Simulation summary

Calculations on a neutral osmium-on-lithium antisite defect ($\mathrm{Os_{Li}}$) (6-fold site) in Li$_4$OsH$_6$ (space group R$\bar{3}$c, rhombohedral) (44 atoms/cell) with PBEsol yield a net spin moment of the cell of 1 μB and a largest spin moment on one atom of 0.515 μB.
Calculations on a 2D form of NiC$_4$N$_2$H$_8$O$_4$ (space group C2/m, monoclinic) (2-layer slab) with vdW-DF2 yield a largest spin moment on one atom of 1.563 μB.
With r²SCAN+D3(BJ), we obtain for a sheet of Ga2SeS (space group R3m) (2 layers) a mean distance to the nearest neighbour of 2.393 Å, a height between the outermost atoms of 12.60 Å and a mean spacing of the layers of 7.934 Å.
With r2SCAN, we obtain for tin-site magnesium ($\mathrm{Mg_{Sn}}$) in In$_4$Sn (space group C2/m, monoclinic) (1 in every 6 substituted) a substitution energy of -0.11 eV.
Calculations on a neutral vacant manganese site ($\mathrm{Va_{Mn}}$) in Mn$_3$Sn$_2$S$_2$ (space group R$\bar{3}$m, rhombohedral) (28 atoms/cell) with TM yield a net spin moment of the cell of 21 μB and a largest spin moment on one atom of 2.137 μB.
With HSE06, we obtain for sulfur-site selenium ($\mathrm{Se_{S}}$) (3-fold site) in a sheet of Sc$_2$S$_3$ (1 in every 21 substituted) a theoretical widest gap near the Fermi level of 2.958 eV and a theoretical gap between filled and empty levels of 2.958 eV.
Calculations on the (11-20) surface of LiNbO2 (space group R3m) (5.8 Å film) with r2SCAN yield an electron affinity of 2.74 eV.
With PBEsol, we obtain for a (110)-cut slab of MgScGa (slab thickness of about 9 Å) an electron affinity of 3.81 eV.
With HSEsol, we obtain for a (1 0 0)-oriented surface of RbNaSe (space group P4/nmm, tetragonal) (t$_{film}$ = 7.2 Å) a theoretical band gap of 2.28 eV.
Calculations on a (10$\bar{1}$0)-oriented surface of TiRuP (space group P$\bar{6}$2m, hexagonal) (t$_{film}$ = 21.5 Å) with HSE06 yield a work function of 3.86 eV.
With HSE06, we obtain for a (11$\bar{2}$0)-oriented surface of BaPdAgZn (space group R3m, rhombohedral) (t$_{film}$ = 11.2 Å) (remark: doubtful: it includes the strain energy of another functional's geometry) a surface energy of 0.66 J/m².
With HSE06, we obtain for the (11-20) surface of Au2Cu2Sn3Bi (space group P3m1) (6.4 Å film) a work function of 4.30 eV.
With TASK, we obtain for CsNa$_2$Bi (space group P$\bar{3}$m1, trigonal) a theoretical widest gap near the Fermi level of 1.654 eV and a theoretical gap between filled and empty levels of 1.654 eV.
With PBEsol+DMFT, we obtain for cobalt-site gallium ($\mathrm{Ga_{Co}}$) in full-Heusler Co$_2$FeAl (1 in every 16 substituted) a largest lasting moment of a d shell in the paramagnet of 2.539 μB and a largest instantaneous moment of a d shell of 2.755 μB.
With HSE06, we obtain for a (0 1 0)-oriented surface of Ti$_7$Rh (space group Immm, orthorhombic) (t$_{film}$ = 11.2 Å) (remark: doubtful: it includes the strain energy of another functional's geometry) a surface energy of 2.09 J/m².
Calculations on a (1 0 1)-oriented surface of HfTaGe (space group P4/nmm, tetragonal) (t$_{film}$ = 10.2 Å) with HSE06 yield a work function of 3.50 eV.
Calculations on a (0 1 0)-oriented surface of Ga$_2$Al$_3$P$_4$As (space group Imm2, orthorhombic) (t$_{film}$ = 3.9 Å) with HSE06 yield a surface energy of 0.70 J/m².
Calculations on ZrNb$_3$C$_3$ (space group R3m, rhombohedral) with HSE06 yield a density of states within about 0.4 eV of the Fermi level of 0.451 states/eV per atom.
With HSE06, we obtain for carbon-site silicon ($\mathrm{Si_{C}}$) (site 5 of 6) in Cr$_3$Ta$_2$NbC$_6$ (space group P3m1, trigonal) (1 in every 24 substituted) a net spin moment of the cell of 22.76 μB and a largest spin moment on one atom of 2.322 μB.
With PBEsol, we obtain for TiSb$_3$P (space group Pm, monoclinic) a volume of 23.3 Å³ per atom.
With PBEsol, we obtain for Sc$_2$Ir$_3$Ga (space group P$\bar{3}$m1, trigonal) a bulk modulus of 203 GPa.
Calculations on Mn3Co2 (space group C2/m) with LDA yield a theoretical band gap of 0.00 eV.
With DSH, we obtain for tungsten-site silver ($\mathrm{Ag_{W}}$) in wolframite-type MgWO$_4$ (space group P2/c, monoclinic) (1 in every 4 substituted) a theoretical gap between filled and empty levels of 2.597 eV, a net spin moment of the cell of 1 μB and a largest spin moment on one atom of 0.697 μB.
With HSE06, we obtain for a (1 0 1)-oriented surface of MnPd$_4$Al$_5$ (space group P4/mmm, tetragonal) (t$_{film}$ = 11.8 Å) a density of states within about 0.2 eV of the Fermi level of 0.295 states/eV per atom, a spin polarisation near the Fermi level of -5.61 % and a largest spin moment on one atom of 3.852 μB.